| formula | symmetry | system | method | remark | result |
|---|---|---|---|---|---|
| BiHf₇Si₇BO₃₂ | Pmm2 | - | HSE06 | - | calculated band gap E_g 1.66 eV |
| Pb16PdZr15O48 | R3 | - | HSE06 | - | calculated band gap including spin-orbit coupling 3.05 eV; mass density 7.99 g/cm3; decomposition energy (negative if stable) 58 meV atom⁻¹ |
| CaPr₅C₂Br₉ | Cm | - | r²SCAN | - | volume per atom 32.9 Å^3/atom |
| CuNiS4 | P21/c | - | r²SCAN | - | formation energy per atom -0.31 eV/atom |
| W₃Cu₂SiC | Fd-3m | (111) face | r²SCAN | - | γ_surf 2.80 J m⁻² |
| BiPdTe | P2₁3 | - | r²SCAN | - | volume per atom 25.3 Å^3/atom |
| Rb3Ba5TiNb2VO15(O2) | P1 | - | HSE06 | - | calculated band gap E_g 4.82 eV |
| half-Heusler TaFeSb | - | (331) face, spin-paired calculation | r²SCAN+rVV10 | may be polar | γ_surf 2.63 J m⁻² |
| GaAlO3 | R32 | neutral O vacancy | r²SCAN with the RPA's correction | - | RPA-corrected E_f(V_O) 5.57 eV |
| Bi₂OF₄ | Cmcm | - | HSE06 | - | calculated E_g^dir 4.04 eV; calculated band gap including spin-orbit coupling 3.33 eV |
| Al35VN36 | P3m1 | - | r²SCAN | the magnetic order is undecided | total magnetic moment per atom 0.03 μB/atom |
| La₂Bi₄O₉ | C2 | - | r²SCAN+rVV10 | - | bulk modulus B_0 87 GPa |